[r2SCAN+rVV10] Rh(100) + 10.5 I/nm² (adsorbed on the bare surface), removal of one surface atom as RhI4(g), in-plane supercell area: 1.15 nm2 (remark: not checked against measurements; a rebuilt layer, which a real surface needn't reach; an upper bound; r2SCAN+rVV10's magnetism here may be an artefact): removal energy at the easiest site found, with any ligands taken from the surface = 2.72 eV
[DD-RSH-CAM] Mg3CdTe4 (P-43m), interstitial P, an ordered alloy (remark: a lower state may be missing; a charge may not be stable; this method missed its lab check on levels): zero-phonon line for electron capture in charge state 0 = 1.75 eV, lattice relaxation energy for electron capture by the 0 charge state = 0.36 eV, mean phonon energy ħω for electron capture at q = 0 = 32 meV, S (Huang–Rhys, lower bound) for e⁻ capture at q = 0 = 11.3, classical barrier height E_b for radiationless electron capture at defect charge 0 = 1.34 eV, luminescence band maximum for radiative capture of an electron by the defect with charge 0 = 1.39 eV
[r2SCAN+rVV10] BaTiO₃ (perovskite, 8 f.u. cell, 6 Ca in place of Ba, 6 Hf in place of Ti), one SQS cell, zero stress, Cc symmetry (remark: not checked against measurements): ECoN(Ca) = 6.8, Δr_max(Ca) from the ideal site = 0.44 Å, average Hf bond length = 2.073 Å, minimum bond length around Hf = 2.024 Å, ECoN(Hf) = 5.9, Δr_max(Hf) from the ideal site = 0.11 Å
[DFT (LDA)] NbOI₂ monolayer (NbOI₂ structure type), at ε_biax = +4%, form with oppositely displaced metals (two per cell), constrained to the polar-phase lattice (remark: not checked against measurements): E_rel (reference: polar structure) = 8.79 meV per 8-atom cell
[DD-PBE0 on HSE06 geometries] HfSiO₄ (#141), N dopant on an O site paired with a Ti dopant on a Hf site (N_O–Ti_Hf), charge 0, spin 1/2, about Cs symmetry, nucleus: O with 1 Si at 1.62 Å and 2 Hf at 2.11 to 2.26 Å, 2.84 Å from the atom with the most spin, mean of 2 alike: ¹⁷O Fermi contact term = -1.87 MHz, ¹⁷O anisotropic hfi parameter (A∥ − a)/2 = -2.36 MHz, ∫(ρ↑ − ρ↓) dV over the atom's Voronoi cell = 0.011 electrons
[DFT (r2SCAN)] alpha-Al₂O₃ (#167), Hf dopant on an Al site paired with a Si dopant on an Al site (Hf_Al–Si_Al), charge -2, atom: Si with 3 O at 1.94 Å and 1 Al at 2.37 Å, part of the defect: Si Bader charge q (ground state) = 0.58 e
[DFT (r2SCAN)] a-Ga-Zn-O (cation ratio Ga:Zn = 1:2), Ga atom (bonded to 5 O; 3.40 Å from the defect) at an O vacancy holding one H (charge +1; as H on metal; the missing O was bonded to 4 Zn; nearest metals Zn at 1.7 Å, Zn at 2.0 Å, Zn at 2.2 Å, Zn at 2.7 Å and Zn at 3.2 Å) (remark: not checked against measurements; a learned potential made the glass; without the cell's charged background, about 0.2 eV higher per unit of positive charge; with the core hole its sign may differ): initial-state Ga 1s core-level binding energy shift relative to the Ga average in the defect-free film = 0.16 eV, Ga 1s binding energy shift in the initial-state approximation, relative to the same atom without the defect = -0.02 eV
[ωB97X-D3(BJ)] AlF₃ + GeH₂ → Al(GeH₂F)F₂ (insertion, gas phase): r(Al–F) of the reacting bond in the first reactant = 1.64 Å, Mayer bond order of the reacting Al-F bond in the first reactant = 1.15, Al Hirshfeld charge (first reactant) = 0.86 e